Computed values

According to r2SCAN, Zn2GeS4 [I-4] has a net magnetic moment μ of 0.00 Bohr magnetons per atom. At the r2SCAN level, TiMn2B4 [No. 71] shows a net magnetic moment μ of 0.66 Bohr magnetons per atom. At the r2SCAN+rVV10 level, LaGeSe3 [No. 14] shows a net magnetic moment μ of 0.00 Bohr magnetons per atom. At the r2SCAN+rVV10 level, HoZnIn5 [P4/mmm] (remark: 4f moments left out) shows a net magnetic moment μ of 0.00 Bohr magnetons per atom. At the r2SCAN+U level, elpasolite Rb2KFeF6 (remark: the magnetic order is undecided) shows a net magnetic moment μ of 0.50 Bohr magnetons per atom. At the HSE06 level, Ca3Ga2O6 [No. 139] shows a net magnetic moment μ of 0.00 Bohr magnetons per atom. At the r2SCAN+rVV10 level, SrPtGe [No. 198] shows a net magnetic moment μ of 0.00 Bohr magnetons per atom. At the r2SCAN level, La3PbC [Pm-3m] shows a net magnetic moment μ of 0.00 Bohr magnetons per atom. According to r2SCAN+rVV10, Dy3BiO4Cl4 [No. 99] (remark: 4f moments left out) has a net magnetic moment μ of 0.00 Bohr magnetons per atom. According to vdW-DF-cx, Bi2OS2 [No. 129] has a net magnetic moment μ of 0.00 Bohr magnetons per atom. At the r2SCAN level, Sm9Ga4 [No. 87] (remark: 4f moments left out) shows a net magnetic moment μ of 0.00 Bohr magnetons per atom. At the HSEsol level, LiInSn2Se6 [No. 9] shows a net magnetic moment μ of 0.00 Bohr magnetons per atom. At the r2SCAN level, AgAsO3 [R-3] shows a net magnetic moment μ of 0.00 Bohr magnetons per atom. According to r2SCAN, Pd8Sn2Ge [No. 123] has a net magnetic moment μ of 0.00 Bohr magnetons per atom. According to r2SCAN+rVV10, GeS2 [No. 166] has a net magnetic moment μ of 0.00 Bohr magnetons per atom. According to r2SCAN, Zr6RuO [No. 148] has a net magnetic moment μ of 0.00 Bohr magnetons per atom.